Formula  Symmetry  Case  Theory  Result
W-Tc compound W$_{3}$Tc  No. 223  -  MACE-MPA-0 (machine-learned potential)  bulk modulus B$_{0}$ 354 GPa
Ba3SrNb2O9  P63/mmc  at 6 GPa  PBE  hole effective mass (harmonic mean over directions) 2.401 mₑ